DFT results

Compound, Symmetry, Case, Method, DOS within ~0.2 eV of EF [states/eV per atom]
CrMo2N4W, P-3m1, -, GGA-PBE, 0.461
HfReS2Se2, -, 2D form, LDA, 0.287